DFT (r2SCAN) run on Y2Te4O11 (space group C2/c) finished: elastic constant C46 = -13.6 GPa
DFT (r2SCAN) run on TaAuZn2 (space group P4/mmm) finished: ε_2 at 3 eV excluding the intraband (Drude) term = 13, ε_2 at 5 eV excluding the intraband (Drude) term = 9.1
hybrid DFT (HSE06) run on Gd2(C2O4)(HPO3)2·4H2O (space group P-1) finished: calculated direct band gap = 5.64 eV
DFT (r2SCAN) run on ZrRhGe (space group P-62m) finished: electron occupation of the 4p subshell per germanium atom = 3.0, DOS-weighted average of E − E_F over occupied Ge 4p states = -3.63 eV
DFT (r2SCAN) run on Ta4InC2S (space group P-6m2) finished: ε_2 at 3 eV excluding the intraband (Drude) term = 13, ε_2 at 5 eV excluding the intraband (Drude) term = 11
DFT (r2SCAN) run on CuZnW2O8 (space group P1) finished: hull distance = 8 meV atom⁻¹, E_coh = 5.63 eV/atom, mass density = 7.83 g/cm^3, E_form (SOC) = -1.953 eV/atom
DFT (r2SCAN) run on NiCu3 (space group R-3m) finished: volume dependence of the magnetic moment, ∂ln m/∂ln V = 1.93, bulk modulus = 178 GPa
DFT (r2SCAN) run on Ca3Cu4Ga2 (space group C2/m) finished: bulk modulus B = 61 GPa